First-principles data

formula  case  theory  remark  initial-state ΔBE(In 1s) vs. the In mean in the defect-free film [eV]  initial-state chemical shift of the In 1s XPS binding energy from the same atom's defect-free value [eV]
amorphous In-Ga oxide (In:Ga = 1:2)  In atom (bonded to 6 O; 3.25 Å from the defect) at an O vacancy holding one H (charge -1; as H on metal; the missing O was bonded to 1 In and 3 Ga; nearest metals Ga at 1.7 Å, Ga at 1.9 Å, Ga at 2.2 Å, In at 2.5 Å and Ga at 3.4 Å)  r2SCAN  not checked against measurements; a learned potential made the glass; it may ionize in a larger cell; metals trap two of the electrons, and in HSE06 such forms are almost never as stable as charge +1; without the cell's charged background, about 0.2 eV higher per unit of positive charge; with the core hole its sign may differ  -0.08  0.14
amorphous In-Zn oxide (In:Zn = 2:1)  In atom (bonded to 5 O; 2.66 Å from the defect) at an O vacancy (charge +2; the missing O was bonded to 1 In and 3 Zn; nearest metals Zn at 1.8 Å, Zn at 2.0 Å, In at 2.7 Å, Zn at 2.7 Å and In at 3.3 Å)  r2SCAN  not checked against measurements; a learned potential made the glass; without the cell's charged background, about 0.2 eV higher per unit of positive charge; with the core hole its sign may differ  0.58  0.41
amorphous In-Zn oxide (In:Zn = 5:1)  In atom (neighbours O at 2.06, 2.10, 2.11, 2.15 and 2.22 Å; nearest metal In at 3.14 Å; 2.58 Å from the defect) at interstitial H (charge +1; as a hydroxyl; nearest metals In at 2.6 Å, In at 2.6 Å, In at 2.6 Å, In at 2.8 Å and In at 3.4 Å)  r2SCAN  not checked against measurements; a learned potential made the glass; without the cell's charged background, about 0.2 eV higher per unit of positive charge; with the core hole its sign may differ  -0.14  0.41
a-In-Ga-O (cation ratio In:Ga = 3:1)  In atom (bonded to 6 O; 3.73 Å from the defect) at an O vacancy holding two H (charge 0; as two H on metals; the missing O was bonded to 4 In; nearest metals In at 2.2 Å, In at 2.2 Å, In at 2.2 Å, In at 2.4 Å and In at 3.7 Å)  r2SCAN  not checked against measurements; a learned potential made the glass; with the core hole its sign may differ  0.33  -0.05